We ran r²SCAN on B1 SeSr and found that its mean electronic relative permittivity is 4.690, its long-wavelength refractive index (mean over directions) is 2.166 and its birefringence (extraordinary less ordinary index) is 0.000. Experimentally, it has an electronic permittivity of 4.8 (rock-salt) and a refractive index of 2.22 (at 589 nm). We ran LDA on CGe4 [Imma, No. 74] (remark: without LO-TO splitting) and found that its highest zone-center phonon is 666 cm⁻¹.